DFT results

| Formula | Space group | System | Theory | Remark | Result | experimental value |
|---|---|---|---|---|---|---|
| trigonal LaZrNi₂Ge₂(112̄0) | P3̄m1 | 4.2 Å slab | HISS | - | density of states N(E) averaged over approximately EF ± 0.2 eV 0.675 states/eV per atom | - |
| tetragonal Y₂Sb₄O₈BrCl | I4/mmm | - | TPSS | - | hole effective mass mh* harmonically averaged over directions 0.723 m₀ | - |
| CdS | R3m | - | HSE06 | - | E_f -0.8 eV per atom | CdS (wurtzite, P63mc): formation enthalpy -144.3 kJ/mol (298 K) |
| cubic BaCaZnIn(110) | F4̄3m | 8.3 Å slab | r²SCAN | - | density of states N(E) averaged over approximately EF ± 0.2 eV 0.789 states/eV per atom | - |
| tetragonal ordered Ta₀.₂Nb₀.₈Mo(110) | P4/mmm | 9.0 Å slab | r²SCAN | - | work function 4.5 eV | - |
| monoclinic K₂CdCl₄ | C2/m | - | MACE-MPA-0 (machine-learned potential) | without LO-TO splitting | top zone-centre optical mode 224 1/cm | - |
| orthorhombic Al₄SiN₂S | Fmm2 | - | TASK | - | density of states N(E) averaged over approximately EF ± 0.4 eV 0.149 states/eV per atom | - |
| tetragonal ordered Mg₀.₇₅Zn₀.₂₅Pt | I4/mmm | Vac_Zn (q = 0), 32-atom simulation cell | HSE06 | - | density of states N(E) averaged over approximately EF ± 0.4 eV 0.199 states/eV per atom | - |
| rhombohedral Y₄Zn₃Al(101̄0) | R3̄m | 5.8 Å slab | LDA | - | work function 2.8 eV | - |
| tetragonal RhAu₂Zn₃(110) | P4/mmm | 6.4 Å slab | r²SCAN | - | work function 4.7 eV | - |
| orthorhombic CuTiGe | Pnma | - | LDA | - | density of states N(E) averaged over approximately EF ± 0.4 eV 0.646 states/eV per atom | - |
| monoclinic Ni₄AgCu₄Sn₃ | Cm | Ga_Sn (next to 2 Ag, 6 Cu and 4 Ni), 1 out of 9 | r2SCAN+SOC | doubtful: it includes the strain energy of another functional's geometry | energy of substitution -0.5 eV | - |
| zero-dimensional perovskite tetracesium lead hexabromide | - | In_Pb, 1 out of 4 | PET-OMat-S+D3(BJ) (machine-learned potential) | - | energy of substitution 0.9 eV | - |
| cubic dititanium carbide (Ti₂C) | Fd3̄m | Cᵢ (q = 0), 24-atom simulation cell | r²SCAN | - | density of states N(E) averaged over approximately EF ± 0.4 eV 0.494 states/eV per atom | - |
| hexagonal ZrPtGe(112̄0) | P6₃mc | 8.6 Å slab | HSE06 | - | work function 4.5 eV | - |
| monoclinic AgCoF₄ | P2/m | - | HSE06 | doubtful | calculated largest spacing between adjacent energy levels near the Fermi level 1.911 eV | - |
| hexagonal WNi₃(101̄0) | P6₃/mmc | 8.7 Å slab | PBEsol | - | density of states N(E) averaged over approximately EF ± 0.2 eV 0.784 states/eV per atom | - |
| monoclinic Zn₂ZrF₈(001) | C2/m | 12.8 Å slab | optB86b-vdW | - | ionisation energy 8.5 eV | - |
| tetragonal Fr₄TiSe₄ | I4̄2m | Vac_Se (q = 0), 36-atom simulation cell | PBEsol | - | calculated largest spacing between adjacent energy levels near the Fermi level 1.569 eV; calculated energy gap between occupied and unoccupied states 0.358 eV | - |
| rhombohedral Mn₃Ga₄(101̄1) | R3̄m | 3.5 Å slab | r²SCAN | - | maximum local spin moment 4.082 μB | - |
| rhombohedral NaAg₂SbBr₆ | R3 | Agᵢ (q = 0), 30-atom simulation cell | HSE06 | - | calculated largest spacing between adjacent energy levels near the Fermi level 1.410 eV; calculated energy gap between occupied and unoccupied states 0.674 eV; total spin moment ms of the cell 1 μB; maximum local spin moment 0.262 μB | - |
| monoclinic Ca₄Ir₂Rh₂AlGa | C2 | - | r²SCAN | - | V/N 20 Å3/atom | - |
| monoclinic ordered Si₀.₅Sn₀.₅ | Cm | - | BLYP | - | density of states N(E) averaged over approximately EF ± 0.4 eV 0.084 states/eV per atom | - |
| tetragonal Hg₂ZnSTe₂(100) | I4̄m2 | 10.9 Å slab | HSEsol | - | calculated E_gap 1.2 eV | - |
| rhombohedral Pt₃Ag₂(0001) | R3̄m | 11.7 Å slab | HSE06 | - | density of states N(E) averaged over approximately EF ± 0.2 eV 0.324 states/eV per atom | - |
| YNiAl4Ge2 | R-3m | - | SevenNet-0 (machine-learned potential) | - | bulk elastic modulus 86 GPa | - |
| tetragonal TaRh₄Al₅(110) | P4/mmm | 6.2 Å slab | SG4 | - | calculated E_gap 0.0 eV | - |
| trigonal AuCu₅Sn₄Bi₂ | P3m1 | Sb_Bi (next to 6 Cu), 1 out of 6 | optPBE-vdW | - | energy of substitution -0.2 eV | - |
| hexagonal Ta₂CN(112̄0) | P6̄m2 | 8.9 Å slab | PBEsol | - | surface energy σ 3.1 J m-2 | - |
| CsBH4 | F-43m | (001) surface, 7.2 Å film | HSE06+BSE | - | binding energy of the first direct exciton 2.086 eV; EX (lowest bright state) 4.526 eV | - |
| Ti2NiPtAl10 | I4/mmm | - | PBEsol | - | E_f -0.5 eV per atom | - |
| monoclinic In₃Ga₅Se₄S₄ | Pm | two-dimensional crystal, 1 monolayer | r2SCAN+D3(BJ) | - | cleaving energy 0.3 J m-2 | - |